bond-cleaving attack of HF, accompanied by HCl, on the Si–N bond of the Si3N4 cluster model Si(OH)F2-NHSiH3 in water, 3 additional explicit water molecules, 1 M preassociated etchant, associative pathway | LC-ωPBE-D3(BJ)/SMD//B3LYP-D4 (remark: this method missed its lab check) | Gibbs energy change ΔG for forming the prereaction complex from the separated reactants at 25 °C 22.7 kJ/mol | ΔG‡(TS1) vs. separated reactants (Si–F formation + H transfer, 25 °C) 46.3 kJ/mol | free energy of the adduct intermediate relative to the isolated reactants at 25 °C -20.7 kJ/mol | relative Gibbs energy of the post-reaction complex (25 °C, separated reactants as zero) -48.3 kJ/mol
rutile TiO2 supercell (16 formula units) with 1 Sc and 1 V substituting for Ti atoms, lowest-energy arrangement identified, zero stress, space group Cm (No. 8) | r²SCAN+rVV10 (remark: not checked against measurements) | maximum displacement of oxygen atoms from their ideal sites 0.20 Å
ZnTe [F-43m], H on Te's site, charge +1, H relaxed off the site, like an interstitial beside a vacancy, no free-carrier scattering, 1e20 defects/cm³ | PBEsol (partly with r²SCAN force constants) + T-matrix and Boltzmann transport (remark: the same calculation in r2SCAN missed its lab check on dopants that give free carriers; the defect's scattering is probably a little low) | phonon thermal conductivity kph at 300 K for a Casimir length of 20 nm 1.96 W/m·K | phonon thermal conductivity kph at 300 K for a Casimir length of 100 nm 3.22 W/m·K | phonon thermal conductivity kph at 300 K for a Casimir length of 1000 nm 5.16 W/m·K
clean Ta(110), etch step SF6(g) → F (on 2 Ta) + 4 F (each on 3 Ta) + SF (on 4 Ta) (SF6 breaking its S-F bond), lateral cell area of 1.23 nm² | RPBE//r²SCAN+rVV10 (remark: not checked against measurements) | intrinsic activation energy (relative to the adsorbed reactant) 0.27 eV | saddle-point energy relative to the separated reactants 0.38 eV | Eb,rev 14.13 eV | overall energy barrier (largest energy rise from any state to any later state) 0.38 eV
amorphous phase of In-Ga-Zn-O with 3:1:1 cation stoichiometry, In atom (bonded to 5 O; 3.69 Å from the defect) at an O vacancy with one H 3.9 Å away (charge -1; as H on metal; the missing O was bonded to 2 In and 1 Zn; the metals nearest to the vacant site are Ga at 1.1 Å, Zn at 1.8 Å, Zn at 2.0 Å, In at 3.3 Å and Zn at 3.4 Å) | r2SCAN (remark: not checked against measurements; a learned potential made the glass; it may ionize in a larger cell; metals trap two of the electrons, and in HSE06 such forms are almost never as stable as charge +1; without the cell's charged background, about 0.2 eV higher per unit of positive charge; with the core hole its sign may differ) | initial-state In 1s core-level shift (CLS) from the mean In binding energy in the defect-free film 0.04 eV | initial-state In 1s core-level binding energy shift relative to the same atom in the defect-free structure -0.10 eV
amorphous Ga2O3, O atom (bonded to 4 Ga at 1.83 to 2.31 Å), defect-free, quenched sample 5 | r2SCAN (remark: such values missed their lab check; a learned potential made the glass) | nuclear quadrupole coupling constant C_Q of ¹⁷O -3.29 MHz | quadrupolar asymmetry parameter ηQ 0.84
NiCp(NO) adsorbed on Al-terminated Ni2Al3(10-11) | r²SCAN+rVV10//rev-vdW-DF2 (remark: the same calculation in rev-vdW-DF2 missed its lab check on binding energies; some starts fell apart, so it may be short-lived) | ΔG of adsorption at 200 °C and a pressure of 10 Pa, harmonic adsorbate model -2.32 eV | ΔG of adsorption at 300 °C and a pressure of 10 Pa, harmonic adsorbate model -2.05 eV | ΔG of adsorption at 400 °C and a pressure of 10 Pa, harmonic adsorbate model -1.78 eV
wurtzite ZnO, V_Zn–Cu_Zn, total spin moment of 2 μB in the -1 charge state and 1 μB in the -2 charge state, with a metastable structure in the -1 charge state | HISS (remark: such values missed their lab check) | vertical emission energy for radiative capture of an electron by the defect in charge state -1 0.92 eV | vertical optical transition energy for electron ionization at q = -2 2.78 eV | vertical emission energy for radiative hole capture at charge state -2 0.68 eV | vertical valence-band-to-defect transition energy, initial charge -1 2.54 eV
a-C:H with 36 at.% H (modeled as C96H54), reaction C-C + HBr → C-Br + H-C of one molecule with one C-C bond, at one 1.58 Å bond picked for a low transition state, with the attacked C bonded to 4 C, and the leaving C to 1 H and 2 C at angles of 110° and 125° to the bond | r²SCAN+rVV10 (remark: the glass is a bond-switching model) | calculated Γ-point band gap of the cell before the molecule is introduced 2.22 eV | calculated zone-centre energy gap of the cell at the product geometry 1.96 eV
Si2N2O [Cmc21], Co_Si, charge +1, spin 3, about C1 symmetry, nucleus: N with 2 Si at 1.75 to 1.76 Å and 1 Co at 1.91 Å, 1.91 Å from the atom with the most spin | HSE06 | isotropic ¹⁴N hfcc 10.8 MHz | ¹⁴N dipolar HFCC A_dip (A∥ = A_iso + 2A_dip) 4.66 MHz | ¹⁴N nuclear quadrupole coupling constant 3.28 MHz | electric field gradient asymmetry parameter 0.22 | Voronoi atomic spin population ρ 0.798 electrons | Ns↑ − Ns↓ in the atom's PAW sphere 0.031 electrons
wurtzite GaN [P63mc], S_N–Ca_Ga, spin-polarized, total moment 1 μB at charge state +1 and 0 μB at charge state 0 | r²SCAN + one-dimensional multiphonon theory with HSE06 coupling (remark: one charge would lose its carrier to a band; such values missed their lab check badly, and real capture can be far faster) | hole capture cross section by direct multiphonon emission at 300 K for the defect in charge state 0 3.3e-16 cm²
transition state no. 3 for Si-O bond cleavage of the SiO2 cluster model Si(OH)F2-OSiH3 by aqueous H3O⁺-assisted acid hydrolysis, 1 further explicit water, etchant at 1 mol/L, associative path; at this point: Si-O breaks and H transfer | B3LYP-D4/C-PCM | d(Si–O) for the bond to the leaving group 2.023 Å | imaginary frequency (absolute value) 125 1/cm
reaction Ti(CH3)2Cp2* + H* → Ti(CH3)2(Cp)* + CpH* on N/Ti-terminated TiN(100) | harmonic transition-state theory on RPBE//rev-vdW-DF2 (remark: only an estimate, as no saddle converged) | log10 of the forward rate constant in site⁻¹ s⁻¹ at 200 °C and unit coverages -13.9 | log10 of the forward rate constant in site⁻¹ s⁻¹ at 300 °C and unit coverages -9.3 | log10 of the forward rate constant in site⁻¹ s⁻¹ at 400 °C and unit coverages -6.0 | log10 of the backward rate constant in site⁻¹ s⁻¹ at 300 °C and unit coverages -8.1
AlFe [Pm-3m], (211) surface, 16.2 Å slab, relaxed in a 1×1 cell, cleaved through a shared atomic plane, Fe-terminated face (opposite face Al-terminated), Fe atom 0.72 Å below the topmost atom | r2SCAN (remark: a lower, probably false magnetic state was set aside) | outward displacement from the ideal bulk position -0.02 Å | magnitude of the lateral shift from the unrelaxed bulk position 0.15 Å | Bader charge -1.30 e | nearest-neighbor Fe-Fe distance 2.208 Å
gaseous MnO3, name: manganese trioxide | G0W0@ωB97X-D3(BJ)//ωB97X-D3(BJ) (remark: not checked against measurements) | ionization energy of occupied level 7, counted from the highest, degenerate levels grouped 15.1 eV | ionization energy of occupied level 8, counted from the highest, degenerate levels grouped 15.4 eV | ionization energy of occupied level 9, counted from the highest, degenerate levels grouped 15.8 eV | ionization energy of occupied level 10, counted from the highest, degenerate levels grouped 16.3 eV | ionization energy of occupied level 11, counted from the highest, degenerate levels grouped 16.6 eV | ionization energy of occupied level 12, counted from the highest, degenerate levels grouped 29.7 eV
added hydrogen atom in amorphous Cu60Zr40, single structural model, most stable position, neighboring zirconium atoms at 2.05, 2.06, 2.13 and 2.15 Å, no zero-point correction | PBEsol on rescaled r²SCAN geometries (remark: the same calculation in r2SCAN missed its lab check on diffusion barriers; a learned potential made the glass) | ΔE_sol per atom from H2(g) at the lowest-energy site -0.98 eV
cubic Y2O3 [Ia-3], Al_Y, q = -1, point group C1, approximately C2 | PBEsol at r²SCAN's lattice | mean separation of the defect's aluminum atom from 4 neighbouring oxygen atoms 1.881 Å
alpha-quartz GeO2 [P3121], Sc_Ge | r²SCAN with HSE06 band edges + a polaron self-interaction correction (remark: this method missed its lab check on levels) | ZPL (e⁻ capture at q = 0) 3.22 eV | reorganization energy for electron capture by the q = 0 defect 1.52 eV | average vibrational quantum for electron capture by a centre of charge 0 51 meV | lower-bound estimate of the Huang–Rhys parameter S for electron trapping in charge state 0 29.7 | classical electron capture barrier ΔEb (initial charge 0) 0.48 eV | emission FWHM at 300 K for electron capture in charge state 0 0.75 eV
alpha-Al2O3 [R-3c], Ga on Al's site next to Ga on Al's site, charge +1, spin 1/2, about C1 symmetry, nucleus: O with 3 Al at 1.85 to 2.01 Å and 1 Ga at 1.89 Å, 2.89 Å from the atom with the most spin | HSE06 | principal component of A(¹⁷O) with the smallest absolute value 3.70 MHz | principal component of A(¹⁷O) with the second-largest magnitude 3.78 MHz | principal component of A(¹⁷O) with the largest absolute value -8.87 MHz | A_iso^core(¹⁷O) 3.29 MHz
cleavage of the Si–Ge bond by HF in water for the SiF3-Ge(SiH3)3 cluster model of SiGe, plus 3 explicit H2O, etchant conc. 1 M, proceeding associatively on a path other than the lowest found | ωB97M-V/C-PCM//B3LYP-D4 (remark: this method missed its lab check; ωB97M-V's barriers for Ge and SiGe are far above those from measured etch rates) | Gibbs energy of activation at 25 °C taken as the largest increase from the reactants or any preceding minimum 99.1 kJ/mol
Si2CN4 [Aea2], Sc_C | r2SCAN (remark: this charge state isn't settled) | μ_Sc in the PAW sphere at defect charge state q = +2 0.01 μ_B | μ_Sc in the PAW sphere at defect charge state q = 0 -0.09 μ_B | μ_Sc in the PAW sphere at defect charge state q = -2 0.02 μ_B
P_Ta in a-TaB2, averaged over the different sites | PBEsol on r²SCAN geometries (remark: not checked against measurements; a learned potential made the glass; some hops differ from the host atom's; only 2 sites gave a value; sites were chosen for an easy hop of the host's atom) | vacancy-assisted diffusion activation energy measured from the Ta self-diffusion value (difference of migration barriers, less the binding to the vacancy) -2.07 eV
As dangling bond backed by one each of As, Ga and In, with a NH2 group added, near the interface of Al2O3 on As-terminated In0.5Ga0.5As(001), 1.3 Å inside In0.5Ga0.5As from interface 2, where its bottom As-terminated (001) surface meets Al2O3 | HISS (remark: one site in one model; the site was built around H, so may be tight; a lower structure may be missing; the passivant also bonds to other atoms; the defect moves or rebonds away from this site; its depth differs with its charge; not checked against measurements) | binding energy with respect to a gas-phase NH2 radical, positive when bound, with charge q = -1 before and after 1.99 eV
short-circuited metal-ferroelectric-metal capacitor of P4mm BaTiO3(001) with NiO2-terminated LaNiO3(001) as the metal, abrupt interfaces, cubic-phase perovskite LaNiO3 strained to match a single-domain, BaO-terminated film of 17 cation planes | PBEsol in Quantum ESPRESSO on r²SCAN+rVV10 geometries (remark: the same calculation in HSE06 missed its lab check; sensitive to spin; a band edge is near the Fermi level in r2SCAN+rVV10, so carriers may spill into the film) | electron Schottky barrier height with polarization pointing away from the interface 1.66 eV | n-type SBH (polarization into the interface) 1.14 eV | hole injection barrier at the electrode from which the polarization points away 0.14 eV | φBp at the interface where P points from the film into the electrode 0.67 eV
amorphous phase of In-Ga-Zn-O with 1:3:2 cation stoichiometry, Zn atom (bonded to 4 O; 3.63 Å from the defect) at an O vacancy (charge +2; the missing O was bonded to 1 In, 1 Ga and 2 Zn; nearest metals Ga at 2.0 Å, Zn at 2.1 Å, Zn at 2.5 Å, In at 2.7 Å and Ga at 3.5 Å) | r2SCAN (remark: not checked against measurements; a learned potential made the glass; includes a lasting rearrangement of the glass; without the cell's charged background, about 0.2 eV higher per unit of positive charge; with the core hole its sign may differ) | initial-state Zn 1s core-level shift (CLS) from the mean Zn binding energy in the defect-free film -0.70 eV | initial-state Zn 1s core-level binding energy shift relative to the same atom in the defect-free structure -0.24 eV
breaking of the Si-O bond in a cluster model of SiO2, Si(OH)2F-OSiH3, on reaction with HF2⁻ in the aqueous phase, associative attack at 1 molar etchant, with 6 more water molecules included explicitly | ωB97M-V/C-PCM//B3LYP-D4 (remark: this method missed its lab check) | Gibbs energy change ΔG for forming the prereaction complex from the separated reactants at 25 °C 23.5 kJ/mol | ΔG_TS1 relative to the sum of the isolated reactants (Si–F bond making, T = 25 °C) 42.9 kJ/mol | ΔG(INT1, adduct) at 25 °C relative to separated reactants 16.4 kJ/mol | free energy of intermediate 2 (an adduct) with respect to the isolated reactants at 25 °C 29.9 kJ/mol | Gibbs free energy of TS3 (Si-O bond cleavage) relative to the separated reactants at 25 °C 31.4 kJ/mol | relative Gibbs energy of the post-reaction complex (25 °C, separated reactants as zero) 15.0 kJ/mol
gaseous TaCl3Br2, name: dibromotrichlorotantalum | binary-encounter-Bethe (BEB) theory on G0W0 levels//ωB97X-D3(BJ) (remark: not checked against measurements) | electron-impact ionisation rate coefficient for Maxwellian electrons at kT = 2 eV 5e-16 m³/s | electron-impact ionisation rate coefficient for Maxwellian electrons at kT = 3 eV 4.7e-15 m³/s | electron-impact ionisation rate coefficient for Maxwellian electrons at kT = 5 eV 3.3e-14 m³/s | electron-impact ionisation rate coefficient for Maxwellian electrons at kT = 10 eV 1.7e-13 m³/s
FeCo [Pm-3m], tensile axis ∥ [111], all other σij = 0 | PBEsol (remark: past the first instability in PBEsol) | magnetic moment per 2-atom cell at 35% tensile strain 4.7 μ_B
hydrogen-covered (100) face of Si0.5Ge0.5 (2×1 phase, one H bound to each dimer atom), band of the bend of GeH bonded to two Ge and Si (2 modes per cell) at the reacting site before the step Si-H* + Hf(NMe2)4 → Si-Hf(NMe2)3* + HNMe2, lateral cell size 1.2 nm² | PBEsol (remark: not checked against measurements; one random arrangement of the alloy) | absolute IR intensity A per cell (E-field perpendicular to the surface) 0.3 km/mol
interstitial O in amorphous Ga-Zn oxide (Ga:Zn = 2:1), mean over sites, Fermi level at the conduction band minimum, against ½O2 | HSE06 (remark: a learned potential made the glass; not checked against measurements, and a related check on crystals missed) | defect formation energy, q = 0 1.10 eV | defect formation energy, q = -2 -2.14 eV
m-WO3(001), clean surface, etch step CF4(g) → CF3 (on 1 O) + F (on 1 W) (CF4 breaking its C-F bond), lateral cell area of 1.08 nm² | ωB97M-V//r²SCAN+rVV10 (remark: not checked against measurements) | binding energy of the reactant on the surface before reaction (negative if bound) -0.37 eV | product energy with respect to the separated reactants -0.47 eV
Al(C2H5)3* → Al(C2H5)2* + C2H5* on the (001) face of θ-CuAl2, Al-terminated, with 1.1 hfac nm⁻² preadsorbed, 1.83 nm² cell, hfac: hexafluoroacetylacetonate | harmonic transition-state theory on RPBE//rev-vdW-DF2 (remark: the surface itself rearranges; may be too fast, as any rise to the separated fragments isn't counted) | log10 of the reactive sticking coefficient at 300 °C, neglecting site blocking by the layer -11.8